Computed values

r2SCAN meta-GGA gives the Ti-doped Σ9 (221)[11̄0] symmetric tilt grain boundary in fcc Cu (substitutional solute on the Cu site, 2.61 atoms nm⁻²) a shortest Ti-Cu contact of 2.40 Å, a Bader charge of the Ti solute of 1.42 e and a grain boundary expansion relative to the clean boundary, measured along the boundary normal of 0.08 Å.